* Ta3Os in Pm-3n, +0.75% uniaxial strain along [110]: HSE06 computed band-gap energy 0.00 eV